AlGaZnTe3Se (#1)
functional: r2SCAN+rVV10
elastic stiffness constant C11: 58.9 GPa
elastic stiffness constant C12: 27.5 GPa
elastic stiffness constant C13: 30.7 GPa
elastic stiffness constant C22: 57.1 GPa
elastic stiffness constant C23: 30.5 GPa
elastic stiffness constant C33: 60.6 GPa